{"formula": "RhCoSb2", "sg": "P-3m1, #164", "xc": "r2SCAN meta-GGA", "5p-projected electron count per Sb site in the occupied bands": 3.3, "antimony 5p band centre (filled states only, Fermi level at zero) [eV]": -4.02}
{"formula": "Pd2GaAl2", "sg": "P-3m1", "xc": "r2SCAN meta-GGA", "4d-projected electron count per Pd site in the occupied bands": 9.3, "palladium 4d band centre (filled states only, Fermi level at zero) [eV]": -4.20, "4s-projected electron count per Ga site in the occupied bands": 1.1, "gallium 4s band centre (filled states only, Fermi level at zero) [eV]": -7.19, "4p-projected electron count per Ga site in the occupied bands": 2.1, "gallium 4p band centre (filled states only, Fermi level at zero) [eV]": -3.99}
{"formula": "C8H21Cl2NOPdS2", "sg": "P-1, #2", "xc": "r2SCAN+rVV10", "2p-projected electron count per C site in the occupied bands": 3.1, "occupied C 2p band center relative to the valence band maximum [eV]": -4.74, "2p-projected electron count per O site in the occupied bands": 5.0, "occupied O 2p band center relative to the valence band maximum [eV]": -3.14, "3p-projected electron count per S site in the occupied bands": 3.8, "occupied S 3p band center relative to the valence band maximum [eV]": -3.19}
{"formula": "C14H17BrN2", "sg": "P2_1, #4", "xc": "r2SCAN+rVV10", "4p-projected electron count per Br site in the occupied bands": 5.7, "occupied Br 4p band center relative to the valence band maximum [eV]": -0.51}